RPBE//rev-vdW-DF2 gives cyclo[C(C(C)(CH2))CCHC(CH3)(O)CHCH](ads) + O(ads) → cyclo[C(C(C)(CH2))CCC(CH3)(O)CHCH](ads) + OH(ads) on Ru(10-11) (remark: the barrier may be too low, as DFT didn't follow the whole path) an E_TS − E_IS, with the reactants adsorbed separately as the initial state of 1.42 eV.